full-Heusler ScNi2Sn by r²SCAN => plasma frequency ωp 4.11 eV, rms electron group velocity at EF 4.16 ×10⁵ m/s, ρ·λ 12.7 ×10⁻¹⁶ Ω m²
C4H4CoN2O10V4 (P21/m) by r²SCAN+rVV10 => Js 0.21 T
sodium copper tin selenide Na3CuSnSe4 (P2_1/c) by r²SCAN+rVV10 shifted to the HSE06 gap => theoretical optical absorption onset relative to Eg 0.06 eV, direct absorption onset at α = 10 μm⁻¹ 2.40 eV, α_direct at λ = 589 nm 3.9 per μm, maximum theoretical PV efficiency for a 0.5-micrometer-thick absorber (direct absorption only) 25.1 %
HAsO3 (P2_1/c) by r²SCAN+rVV10 shifted to the HSE06 gap => direct absorption onset at α = 1 μm⁻¹ 5.90 eV, theoretical optical absorption onset relative to Eg 0.15 eV, direct absorption onset at α = 10 μm⁻¹ 6.76 eV, α_direct at λ = 589 nm 0.00 per μm, maximum theoretical PV efficiency for a 0.5-micrometer-thick absorber (direct absorption only) 0.0 %
cesium potassium europium chloride Cs2KEuCl6 (Fm-3m) by r²SCAN+rVV10 => Js 0.20 T
intermetallic MgRhSn (F-43m) by r²SCAN => real part of the relative permittivity at 633 nm -8.0, imaginary part of the dielectric function at 633 nm 9.8
intermetallic Sr2Ag4ZnGa3 (P-4m2) by r²SCAN => single-crystal elastic constant C11 88.0 GPa, single-crystal elastic constant C12 34.4 GPa, single-crystal elastic constant C13 57.7 GPa, single-crystal elastic constant C33 75.2 GPa, single-crystal elastic constant C44 23.1 GPa, single-crystal elastic constant C66 13.5 GPa
silver zinc antimonide Ag5ZnSb (P4/mmm), 121Sb Mössbauer spectrum by r²SCAN => δ(Sb) relative to InSb -1.40 mm/s, Mössbauer quadrupole coupling of antimony -2.25 mm/s, EFG Vzz (Sb) 5.14 ×10²¹ V/m², η of the EFG at Sb 0.00